Simulation summary

We ran PET-MAD-S 1.6 (machine-learned potential) on a rhombohedral SnGeSeTe(11-20) slab (R3m) (4.2 Å thick layer) and found that its surface energy is 0.21 J m-2.
We ran PBEsol on a monazite-type PbCrO4(001) slab (6.9 Å thick layer) (remark: doubtful) and found that its mean nearest-neighbor separation is 1.777 angstrom, its slab thickness between the outermost nuclei is 6.473 angstrom and its closest atom–atom distance is 1.603 angstrom.
We ran CHGNet 0.3.0 (machine-learned potential) on orthorhombic IrCoNiSi6 (Imm2) and found that its volume per atom is 13.7 Å3/atom.
When a neutral Ir-site vacancy in B2 IrAl (supercell of 32 atoms, under aluminum-rich conditions) is calculated with PBEsol, the E_form is -0.58 eV.
When an α-LiBO2(010) slab (10.9 Å thick layer) is calculated with LDA, the conduction band minimum below the vacuum level is 1.42 eV.
We ran PBEsol on a neutral As-site vacancy (site 2 of 7) in triclinic In6AlAs7 (P1) (pure-element reservoirs, 28-atom supercell) and found that its E_form is 2.30 eV.
In the lab, SiO2 (amorphous) shows an ionisation energy of 9.4 eV. We ran PBEsol on an α-quartz SiO2(10-10) slab (P3221) (7.1 Å thick layer) (remark: doubtful: the cell's symmetry or starting geometry may have kept it from a lower structure) and found that its E_vac − E_VBM is 7.41 eV.
We ran r2SCAN on tetragonal SrSbBi (P4/nmm) and found that its DOS near E_F (about ±0.4 eV) is 0.344 states/eV per atom.